Simulation summary

## BaNi$_{2}$Sn$_{2}$O$_{7}$ (I4/mmm)
HSE06 results
remark: not the ground state
computed largest gap near E$_{F}$: 2.419 eV
computed occupied-unoccupied gap: 2.419 eV
max. atomic spin moment m$_{s}$: 1.754 Bohr magnetons

## BeCu$_{2}$SiTe$_{4}$ (I$\bar{4}$2m)
r2SCAN results
computed largest gap near E$_{F}$: 0.314 eV
computed occupied-unoccupied gap: 0.314 eV

## ordered In$_{0.5}$Ga$_{0.5}$P (P$\bar{4}$m2)
WC results
remark: doubtful: the cell may not be fully relaxed
computed largest gap near E$_{F}$: 1.057 eV
computed occupied-unoccupied gap: 1.057 eV
observed: In0.5Ga0.5P (alloy, F-43m): band gap = 1.9 eV (298 K, direct, random alloy (disordered Ga/In))

## Mg2Cu4Si2S2SbTe5 (P1), middle pair
r2SCAN results
computed largest gap near E$_{F}$: 0.920 eV
computed occupied-unoccupied gap: 0.000 eV

## CaAsN (P21/m), neutral N vacancy, 48-atom cell
SG4 results
computed largest gap near E$_{F}$: 0.217 eV
computed occupied-unoccupied gap: 0.000 eV

## GaAl5P5As (Pm), Ge substituting for P (site 3 of 5), 1 in 10
HSE06 results
computed largest gap near E$_{F}$: 1.045 eV
computed occupied-unoccupied gap: 0.000 eV

## Ba$_{4}$N$_{2}$FBr (R$\bar{3}$m), Ge-on-N substitution (Ge$_{N}$), 1/8 substitution
HSE06 results
computed largest gap near E$_{F}$: 0.483 eV
computed occupied-unoccupied gap: 0.223 eV
total spin moment per cell: 1 Bohr magnetons
max. atomic spin moment m$_{s}$: 0.319 Bohr magnetons

## In2Al5P2As5 (Cm), neutral P-on-In antisite (next to 4 As), 42-atom cell
HSE03 results
computed largest gap near E$_{F}$: 0.790 eV
computed occupied-unoccupied gap: 0.732 eV